Ge2SbBiSe5 (P3m1, #156) was studied in DFT-HSE06, where its calculated VBM–CBM gap equals 0.57 eV.
the YScN2(110) surface (P4/mmm, #123) (film thickness 21.3 Å) was studied in DFT-PBE, where its avg. NN distance rNN equals 2.300 angstrom, its slab thickness d between the centres of the outermost atoms equals 19.04 angstrom and its min. internuclear distance equals 2.141 angstrom.